Compound  Symmetry  System  Theory  Remark  Result  experimental value
CoFe2O4  Fd-3m  -2% biaxial strain in the (001) plane  PBE  -  net moment 0.71 μB per atom  unstrained CoFe2O4 (inverse spinel, Fd-3m): saturation moment per atom = 0.529 μB (extrapolated to 0 K)
Nb3Hf2C2N3  #44  -  r2SCAN  -  energy of formation -1.26 eV per atom  -
platinum disulphide  #164  +2% (0001) biaxial strain, out-of-plane dimension fixed  GFN1-xTB (tight binding)  -  lowest optical phonon at the zone centre (negative if imaginary) -94.98 cm⁻¹  -
In2B3As5  Imm2  -  r2SCAN  -  energy of formation 0.05 eV per atom  -
MnSO4  Cmcm  spins alternating (001) planes  r2SCAN  -  largest spin moment on one atom 4.589 μB; energy relative to the ferromagnetic start -9.43 meV per Mn atom  MnSO4 (orthorhombic, Cmcm): ordered moment = 4.8 μB (for Mn, 4.2 K)
GaAlP2  #160  +4.5% (0001) biaxial strain, out-of-plane dimension fixed  PBEsol  -  lowest optical phonon at the zone centre (negative if imaginary) 95.71 cm⁻¹  -
TaNbMo2  #10  -  SevenNet-l3i5 (machine-learned potential)  -  lowest optical phonon at the zone centre (negative if imaginary) 109.1 cm⁻¹  -
Fe3Co3Zn2C2  P4mm  -2% biaxial strain in the (001) plane  PBEsol  -  net moment 0.51 μB per atom  -
Ga4TeSeS2  #156  +2% axial strain along [1-100] at fixed cross-section  PBE+D3(BJ)  without LO-TO splitting  top optical phonon 325 cm⁻¹  -
TaNbO5  #11  at a pressure of 4 GPa  PBEsol  -  volume 13.6 Å³ per atom  -
VFe2Al  Fm-3m  -  PET-OMat-S (machine-learned potential)  -  lowest optical phonon at the zone centre (negative if imaginary) 236.8 cm⁻¹  -
HgZnSe2  #164  -  PET-OMAD-S+D3(BJ) (machine-learned potential)  -  energy of formation -0.23 eV per atom  -